First-principles data

* initially bare Si0.5Ge0.5(100), with buckled dimers (p(2×2)), after adsorbing 9.8 Br per nm², removal of one surface atom as SiBr3(g), 1.23 nm² cell: r²SCAN+rVV10 (remark: not checked against measurements; a rebuilt layer, which a real surface needn't reach; an upper bound; one random arrangement of the alloy) E_rem, lowest value among the sites found, any ligands sourced from the surface 1.96 eV
* WBr5 adsorbed on the W (110) facet: optB88-vdW//rev-vdW-DF2 (remark: the same calculation in rev-vdW-DF2 missed its lab check on binding energies; some starts fell apart, so it may be short-lived) harmonic ΔG_ads at 200 °C, 10 Pa -4.48 eV, harmonic ΔG_ads at 300 °C, 10 Pa -4.19 eV, harmonic ΔG_ads at 400 °C, 10 Pa -3.90 eV
* low-density amorphous structure of InGaZnO4 at 5.24 grams per cubic centimetre, Zn atom (bonded to 5 O; to 4 O without the defect; 2.49 Å from the defect) at interstitial H (charge -1; as a hydroxyl; nearest metals Ga at 2.4 Å, Zn at 2.5 Å, Ga at 2.6 Å, Zn at 2.6 Å and Zn at 3.0 Å): LAK on r²SCAN geometries (remark: such values missed their lab check; a learned potential made the glass; metals trap two of the electrons, and in HSE06 such forms are almost never as stable as charge +1; includes a lasting rearrangement of the glass) C_Q(⁶⁷Zn) 23.7 MHz
* amorphous HfO2 with 6.7 OH per nm², tricarbonyl(trimethylenemethane)ruthenium adsorbed on a full inhibitor layer of (dimethylamino)trimethylsilane (bound by SiMe3(NMe2) + H* → SiC3H9* + C2H7N; 2.5 per nm²), less one molecule per cell,, 1.19 nm² cell: transition-state theory on ωB97M-V//r²SCAN+rVV10 (remark: not checked against measurements; one patch of a glass that a learned potential made; with estimated vibrations) molecular desorption activation energy from the local Arrhenius slope at 250 °C 0.74 eV, log10 of the rate constant for non-dissociative desorption in s⁻¹ at 150 °C 8.8, log10 of the rate constant for non-dissociative desorption in s⁻¹ at 250 °C 10.5, log10 of the rate constant for non-dissociative desorption in s⁻¹ at 350 °C 11.6
* added Na atom in a-ZnSnO3, charge state q = +1, electron chemical potential at midgap, average over the cells' most stable sites: r²SCAN+rVV10 on r²SCAN geometries (remark: not checked against measurements; a learned potential made the glass) solution energy relative to bulk Na -2.99 eV, solution energy relative to a free Na atom -4.12 eV
* amorphous In-Ga-Zn oxide (In:Ga:Zn = 3:1:2), defect-free, quenched sample 2: r²SCAN ΔSCF (remark: such values missed their lab check; a learned potential made the glass) mean O 1s − In 3d core-level binding energy difference minus that of crystalline In2O3 0.00 eV, Δ[EB(O 1s) − EB(Ga 2p)] (mean binding energies, relative to crystalline β-Ga2O3) -0.47 eV, mean O 1s − Zn 2p core-level binding energy difference minus that of crystalline ZnO -0.35 eV
* GaN (No. 186), ordered alloy formed by replacing 1 out of every 8 Ga atoms with Fe, wurtzite-type, uncharged Ga7FeN8 cell in space group P3m1, [0001] tensile loading with all other stresses relaxed to zero: DFT-r2SCAN Cauchy stress at 1% tensile strain 3.38 GPa, Cauchy stress at 2.5% tensile strain 8.45 GPa, Cauchy stress at 5% tensile strain 16.4 GPa, Cauchy stress at 7.5% tensile strain 23.6 GPa, Cauchy stress at 10% tensile strain 29.5 GPa, Cauchy stress at 12.5% tensile strain 33.4 GPa
* a-In–Ga–Zn–O with cation ratio In:Ga:Zn = 1:1:4, Ga atom (bonded to 4 O; 3.43 Å from the defect) at an O vacancy holding one H (charge +1; as H on metal; the missing O was bonded to 1 In and 3 Zn; nearest metals Zn at 1.9 Å, Zn at 1.9 Å, Zn at 1.9 Å, In at 2.4 Å and Zn at 3.4 Å): LAK on r²SCAN geometries (remark: such values missed their lab check; a learned potential made the glass) quadrupole interaction constant C_Q of the ⁷¹Ga nucleus -10.5 MHz